DFT results

With r²SCAN+rVV10, we obtain for trigonal ordered Cs0.5K0.5BBr4 (space group P-3) an energy above hull (E_hull) of 9 meV/atom, a cohesion energy of 3.26 eV per atom and a density ρ of 3.69 g/cc.